Simulation summary

Calculations on FeW3Co2Ni2 [Cmm2] with GGA-PBEsol yield a formation enthalpy of 0.03 eV atom⁻¹.
Calculations on IrPtGe2 [Pmn21] with GGA-PBEsol yield a formation enthalpy of -0.46 eV atom⁻¹.
Calculations on Rb3Ag2AuC6N6 [P-1] with PET-OMat-S (machine-learned potential) yield a formation enthalpy of -0.13 eV atom⁻¹.
Calculations on HfTiC [R3m] with GGA-PBEsol yield a formation enthalpy of -0.70 eV atom⁻¹.